Simulation summary

IrAl (space group Pm-3m), F trapped at a vacancy of Al, F next to 8 Ir and 6 Al / r2SCAN+rVV10 on rescaled r2SCAN geometries (remark: not checked against measurements; the real crystal is probably full of vacancies, unlike this ideal one) / binding energy of interstitial F to the vacancy (positive if they attract, without zero-point energy): 2.00 eV / binding energy of interstitial F to the vacancy (positive if they attract, with zero-point energy from r2SCAN): 2.04 eV
trinickel silicide (Ni3Si) (space group Pm-3m), F trapped at a vacancy of Si, F coordinated by 12 Ni / PBEsol on rescaled r2SCAN geometries (remark: not checked against measurements; it has a very soft mode at the vacancy, so its vibrations are rough) / binding energy of interstitial F to the vacancy (positive if they attract, with zero-point energy from r2SCAN): 3.01 eV
TiAlN2 (space group I4_1/amd), F trapped at a vacancy of Al, F next to 1 Al and 2 Ti and 4 N, one Ti atom moved from its own site to a site of Al / PBEsol on rescaled r2SCAN geometries (remark: not checked against measurements; the lone vacancy reconstructs, with one Ti atom moved from its own site to a site of Al) / binding energy of interstitial F to the vacancy (positive if they attract, without zero-point energy): 1.15 eV / binding energy of interstitial F to the vacancy (positive if they attract, with zero-point energy from r2SCAN): 1.13 eV